DFT results

formula  space group  system  theory  remark  result
alpha-quartz SiO2  P3221  Sn-Cu pair (Sn_Si–Cu_i), charge +2, spin 1/2, about C1 symmetry, nucleus: O with 1 Si at 1.67 Å, 1 Sn at 1.97 Å and 1 Cu at 2.09 Å, 2.09 Å from the atom with the most spin  DD-PBE0 on HSE06 geometries  -  isotropic ¹⁷O hyperfine coupling a -31.8 MHz; axial ¹⁷O hyperfine coupling b (A∥ = a + 2b) -6.45 MHz; quadrupole coupling eQVzz/h of ¹⁷O 5.43 MHz; net spin on the atom (in its Voronoi cell) 0.031 electrons
HfZrO4  Pc  Si on Hf's site next to W on Hf's site, polar orthorhombic phase, Hf and Zr in alternate (001) planes, charge 0, spin 1, about C1 symmetry, nucleus: O with 1 W at 2.08 Å, 2 Zr at 2.15 to 2.23 Å and 1 Hf at 2.24 Å, 2.08 Å from the atom with the most spin  PBEsol on HSE06 geometries  -  isotropic ¹⁷O hyperfine coupling a 1.94 MHz; axial ¹⁷O hyperfine coupling b (A∥ = a + 2b) 1.83 MHz; net spin on the atom (in its Voronoi cell) 0.068 electrons
alpha-Al2O3  -  Zr-H pair (Zr_Al–H_i), charge -1, spin 1/2, about C1 symmetry, nucleus: O with 4 Al at 1.85 to 1.99 Å, 3.21 Å from the atom with the most spin  PBEsol on HSE06 geometries  -  isotropic ¹⁷O hyperfine coupling a -9.75 MHz; axial ¹⁷O hyperfine coupling b (A∥ = a + 2b) -0.92 MHz; quadrupole coupling eQVzz/h of ¹⁷O 2.20 MHz; net spin on the atom (in its Voronoi cell) 0.016 electrons
baddeleyite (ZrO2)  -  Ru replacing Zr (Ru_Zr), charge +2, spin 1, about C1 symmetry, nucleus: O with 1 Ru at 2.01 Å and 3 Zr at 2.21 to 2.34 Å, 2.01 Å from the atom with the most spin  DD-PBE0 on HSE06 geometries  the ground state is unsure  isotropic ¹⁷O hyperfine coupling a -2.72 MHz; axial ¹⁷O hyperfine coupling b (A∥ = a + 2b) 4.53 MHz; quadrupole coupling eQVzz/h of ¹⁷O -6.73 MHz; net spin on the atom (in its Voronoi cell) 0.051 electrons
m-HfO2  -  Sc-H pair (Sc_Hf–H_i), charge +1, spin 1/2, about C1 symmetry, nucleus: O with 1 H at 1.84 Å, 2 Hf at 2.05 to 2.18 Å and 1 Sc at 2.11 Å, 2.69 Å from the atom with the most spin  HSE06  -  isotropic ¹⁷O hyperfine coupling a -14.5 MHz; axial ¹⁷O hyperfine coupling b (A∥ = a + 2b) -12.2 MHz; quadrupole coupling eQVzz/h of ¹⁷O -1.16 MHz; field-gradient asymmetry η 0.34; net spin on the atom (in its Voronoi cell) 0.071 electrons; net s spin on the atom (in its PAW sphere) 0.002 electrons
β-Ga2O3  C2/m  Fe-H pair (Fe_Ga–H_i), charge 0, spin 2, on the Ga site with 6 O at a mean 2.00 Å, about C1 symmetry, nucleus: O with 2 Ga at 1.80 to 1.89 Å and 1 Fe at 2.06 Å, 2.06 Å from the atom with the most spin  r2SCAN on HSE06 geometries  in a test radical the isotropic part was over 25% off the all-electron value  isotropic ¹⁷O hyperfine coupling a -12.8 MHz; axial ¹⁷O hyperfine coupling b (A∥ = a + 2b) -1.85 MHz
C-type Y2O3  -  Al-O pair (Al_Y–O_i), charge +1, spin 1/2, on the Y site with 6 O at a mean 2.28 Å, about C1 symmetry, nucleus: O with 3 Y at 2.25 to 2.34 Å and 1 O at 2.52 Å, with the most spin  PBEsol on HSE06 geometries  this charge is never the stable one  isotropic ¹⁷O hyperfine coupling a -21.5 MHz; axial ¹⁷O hyperfine coupling b (A∥ = a + 2b) -80.9 MHz; quadrupole coupling eQVzz/h of ¹⁷O -8.87 MHz; net spin on the atom (in its Voronoi cell) 0.552 electrons
anatase TiO2  I41/amd  N-Y pair (N_O–Y_Ti), charge +1, spin 1/2, about Cs symmetry, nucleus: O with 1 N at 1.34 Å and 3 Ti at 2.03 to 2.66 Å, 1.34 Å from the atom with the most spin  r2SCAN on HSE06 geometries  in a test radical the isotropic part was over 25% off the all-electron value  isotropic ¹⁷O hyperfine coupling a -45.7 MHz; axial ¹⁷O hyperfine coupling b (A∥ = a + 2b) -51.3 MHz
ZrSiO4  I41/amd  La on Zr's site next to La on Zr's site, charge -1, spin 1/2, about Cs symmetry, nucleus: O with 1 Si at 1.60 Å and 2 La at 2.32 to 2.38 Å, 2.9 Å from the atom with the most spin  r2SCAN on HSE06 geometries  in a test radical the isotropic part was over 25% off the all-electron value  isotropic ¹⁷O hyperfine coupling a -17.8 MHz; axial ¹⁷O hyperfine coupling b (A∥ = a + 2b) -22.0 MHz